{"formula": "P-doped silica glass (PSG, atomic P/Si = 1/8, Si32P4O74 supercell)", "case": "reaction P-O + HBr → P-Br + H-O of one molecule with one P-O bond, at a single 1.58 Å bond chosen to give a low transition state and a low product, with the attacked P bonded to 4 O and the departing O bonded to 1 P and 1 Si at 143° to the bond", "xc": "PBE0-D3(BJ) on r2SCAN+rVV10 geometries", "remark": "not checked against measurements; the glass is a bond-switching model", "reactant complex energy with respect to the isolated molecule and the empty glass [eV]": 0.16}